Within r²SCAN, Ag8InSn2 in C2/m is found to have a (ρλ)_max (worst transport axis) of 17.1 ×10⁻¹⁶ Ω m². Within r²SCAN, CaAu₂In₄ in #65 is found to have a (ρλ)_max (worst transport axis) of 29.1 ×10⁻¹⁶ Ω m². Within r2SCAN+rVV10, BaSr₂AlO in #123 is found to have a (ρλ)_max (worst transport axis) of 62.5 ×10⁻¹⁶ Ω m². GdNiGa₄ in #63 was studied in r²SCAN, where its (ρλ)_max (worst transport axis) equals 33.5 ×10⁻¹⁶ Ω m². K₄AtO₆ in #167 was studied in r²SCAN, where its (ρλ)_max (worst transport axis) equals 232 ×10⁻¹⁶ Ω m² and its current spin polarisation P equals -100 %. TiVCP in P63mc was studied in r²SCAN, where its (ρλ)_max (worst transport axis) equals 31.6 ×10⁻¹⁶ Ω m². Within r²SCAN, TaW₃ in #71 is found to have a (ρλ)_max (worst transport axis) of 11.8 ×10⁻¹⁶ Ω m². RbPTeSe₃ in #12 was studied in r2SCAN+rVV10, where its (ρλ)_max (worst transport axis) equals 326 ×10⁻¹⁶ Ω m². Ti4MnCo5 in P4/mmm was studied in r²SCAN, where its (ρλ)_max (worst transport axis) equals 21.1 ×10⁻¹⁶ Ω m² and its current spin polarisation P equals 58 %. Within r²SCAN, InGa₄Bi in #191 is found to have a (ρλ)_max (worst transport axis) of 14.2 ×10⁻¹⁶ Ω m². La₂Zn₄GaAl₃ in #115 was studied in r²SCAN, where its (ρλ)_max (worst transport axis) equals 22.3 ×10⁻¹⁶ Ω m². Y₃ScMg in #12 was studied in r²SCAN, where its (ρλ)_max (worst transport axis) equals 165 ×10⁻¹⁶ Ω m².